Calculated properties

Y2Si4CN6 (P21/c), (011) surface, ending in Y (out of YN) over N (out of YN) and SiC by DFT (r2SCAN) => outward displacement of the outermost Y atoms relative to the slab centre -0.30 Å
Sm3OsO7 (Cmcm), (101) surface, ending in half a plane of O over O and O by DFT (r2SCAN) => outward displacement of the outermost O atoms relative to the slab centre -0.19 Å
NiPtO3 (R-3), (0001) surface, ending in Ni over 3 O by r2SCAN+U => outward displacement of the outermost Ni atoms relative to the slab centre -0.42 Å
Ni(OH)2 (P-3m1), (01-13) surface, ending in 0.5 H (out of NiH2) over half a plane of O, Ni0.5H0.5 (out of NiH2), half a plane of O, half a plane of O, Ni0.5H1.5 (out of NiH2), half a plane of O, O, NiH1.5 (out of NiH2) and O by r2SCAN+U+rVV10 => outward displacement of the outermost H atoms relative to the slab centre -0.07 Å